| crystal | space group | case | theory | remark | electron affinity [eV] | experimental value |
|---|---|---|---|---|---|---|
| ordered Cd0.5Zn0.5Te | R3m | (11-20) surface plane, 6.6 Å thick film | PBEsol | - | 3.70 | - |
| lead diiodide | Cmce | sheet, 4 ML | rev-vdW-DF2 | - | 4.07 | - |
| SnSb2Te4 | - | sheet | RPBE | - | 4.01 | - |
| ordered Hf0.5Zr0.5O2 | P21/m | (010) surface plane, 3.6 Å thick film | HSE06@PBE | - | 1.81 | - |
| barium zinc fluoride | Cmc21 | (010) surface plane, 7.3 Å thick film | r2SCAN | - | 2.23 | - |
| t-zirconium oxide | - | (100) surface plane, 7.2 Å thick film | r2SCAN | - | 2.25 | ZrO2 (phase not stated): electron affinity 2.4 eV |
| tantalum(V) oxide | Pmmn | (010) surface plane, 13.1 Å thick film | PBE | - | 4.53 | Ta2O5 (phase not stated): electron affinity 3.3 eV |
| platinum tin sulfide (PtSnS) | P213 | (001) surface plane, 6.1 Å thick film | PBE | - | 4.62 | - |
| lead(II) sulfite | P21/m | (010) surface plane, 10.6 Å thick film | PBEsol | - | 3.05 | - |
| BAl2P2As | Imm2 | (100) surface, 5.5 Å film | SCAN | - | 5.18 | - |
| ScSb3Se2Te4 | - | sheet | PBE | doubtful | 4.03 | - |
| WMoTe4 | Pmmn | sheet, 1 layer | rev-vdW-DF2 | - | 3.89 | - |
| stannous oxide | Pnma | sheet, 3 ML | rVV10 | - | 3.32 | SnO (P4/nmm): electron affinity 3.8 eV (printed film about 4 nm thick, UPS) |
| gallium aluminum phosphide (Ga2AlP3) | Imm2 | (010) surface plane, 11.7 Å thick film | LDA | - | 4.56 | - |
| GaAlNP | P3m1 | (11-20) surface plane, 5.2 Å thick film | optB86b-vdW | - | 4.39 | - |
| r-BN | R3m | sheet, 1 layer | HSE06 | - | 1.00 | BN (cubic, F-43m): electron affinity -0.3 eV |
| magnesium metavanadate | C2/m | (010) surface plane, 3.5 Å thick film | PBE | - | 4.91 | - |
| CdI2-type tin(IV) selenide | - | sheet, 3 ML | PBEsol+D3(BJ)+SOC | - | 5.32 | SnSe2 (P-3m1): electron affinity 5.18 eV (n-type) |
| BaSeO3 | P21/m | (010) surface, 5.6 Å film | PBE | - | 1.77 | - |
| aluminum nitride | F-43m | (110) surface plane, 10.8 Å thick film | RPBE | - | 2.78 | AlN (phase not stated): electron affinity 1.9 eV (clean surface, approximate) |
| beta-Ge3N4 | P63/m | (0001) surface, 4.7 Å film | HSE06@PBE | - | 5.59 | - |
| GeSiO4 | I41md | (110) surface, 6.5 Å film | PBEsol | - | 5.46 | - |
| ordered WSe1.5Te0.5 | Pmc21 | sheet, 1L | HSE06@PBE | doubtful | 3.37 | - |
| lithium copper hydride (LiCuH2) | I-42d | (110) surface plane, 7.5 Å thick film | PBE+D3(BJ) | - | 2.60 | - |